| formula | case | method | remark | result |
|---|---|---|---|---|
| otherwise H-terminated Si(001)-(2×1) with rebonded SB steps | reaction SiHCl3(g) → SiCl3* + H* (dissociative adsorption) at the two atoms of the upper terrace's last dimer (bare Si and bare Si), 4.73 nm² cell | r²SCAN+rVV10 | this method missed its lab check on barriers | transition-state energy relative to the adsorbed state 0.38 eV; apparent activation energy (TS relative to the separated reactants) 0.04 eV; E<sub>a</sub>,rev 2.48 eV; overall barrier height, largest energy difference between any state and a later, higher one 0.38 eV |
| α-cristobalite SiO2(101) with 4.9 single silanols per nm² | reaction O-MoCl4* + GeH4 → O-MoHCl3* + GeH3Cl (ligand swap with a co-reactant; following O-H* + MoCl5 → O-MoCl4* + HCl; the grafted Mo is bonded to one O of the surface), 1.63 nm² cell | RPBE//r²SCAN+rVV10 | not checked against measurements | transition-state energy relative to the adsorbed state 0.89 eV; apparent activation energy (TS relative to the separated reactants) 1.15 eV; activation energy of the reverse reaction starting from the adsorbed products 0.71 eV; overall reaction barrier, maximum energy rise from any state to a subsequent state, including product desorption 1.15 eV |
| clean (0001) surface of titanium | etch step XeF2(g) → F (on 3 Ti) + XeF (on 3 Ti) (XeF2 breaking its Xe-F bond), 1.19 nm² cell | r²SCAN+rVV10 | not checked against measurements; no saddle was found; r2SCAN+rVV10's magnetism here may be an artefact | energy barrier from the start of the reaction path 0.00 eV |
| otherwise H-covered Ge(001) with a (2×1) reconstruction | reaction SiH4(g) → SiH3* + H* (dissociative adsorption; SiH3 goes to the Ge atom and H to the Sn atom) at the two atoms of one dimer (bare Ge and bare Sn), 2.56 nm² cell | r²SCAN+rVV10 | this method missed its lab check on barriers | transition-state energy relative to the adsorbed state 1.46 eV; apparent activation energy (TS relative to the separated reactants) 1.15 eV; E<sub>a</sub>,rev 2.48 eV; overall barrier height, largest energy difference between any state and a later, higher one 1.46 eV |